Simulation summary

polar orthorhombic (Pca21) HfO2 with S on 6.25% of the anion sites, stress-free, Hf32O60S4 cell, single domain, axis 1 the long one and 3 along the polarization as counted from fluorite by GGA-PBEsol (remark: not checked against measurements) → elastic tensor component C11 362 GPa, elastic tensor component C22 337 GPa, elastic tensor component C33 331 GPa, elastic tensor component C23 126 GPa, elastic tensor component C13 112 GPa, elastic tensor component C12 170 GPa